Simulation summary

crystal	method	common logarithm of the drift in threshold voltage in mV
three-coordinated nitrogen with a neighboring niobium atom in a 2 nm HfO$_2$ dielectric with a 1.3 nm SiO$_2$ underlayer	HSE06 trap levels in multiphonon rate equations with Poisson's equation	-0.816